DFT results

crystal	space group	case	method	V/N [Å^3/atom]
FeSi-type RuSi	-	+1.5% (001) biaxial strain	SevenNet-0 (machine-learned potential)	13.1
Ca4SbAs	P4/mmm	-	r²SCAN+SOC	30.8